intermetallic Sr3Bi4 (Fdd2) by DFT (PBEsol) => density of states within about 0.4 eV of the Fermi level 0.304 states/eV per atom